According to ωB97M-V/C-PCM//B3LYP-D4 with no outer waters and a literature proton hydration energy, the deprotonation of [Ru(H2PO4)(H2O)5]²⁺ in water to give [Ru(HPO4)(H2O)5]⁺ and H⁺ (ligand, in any protonation state: phosphate) (remark: the same calculation in ωB97M-V/SMD missed its lab check) has a pKa at 25 °C of -6.2.
At the ωB97M-V//ωB97X-D3(BJ) level, the protolytic elimination of HCl from InCl3 + HCOOH to form In(HCOO)Cl2 in the gas phase shows a reaction enthalpy at 298 K of -3.8 kJ/mol, a Gibbs energy of reaction at 100 °C and 1 bar of 5.5 kJ/mol, a Gibbs energy of reaction at 200 °C and 1 bar of 7.9 kJ/mol, a Gibbs energy of reaction at 300 °C and 1 bar of 10.3 kJ/mol and a Gibbs energy of reaction at 400 °C and 1 bar of 12.5 kJ/mol.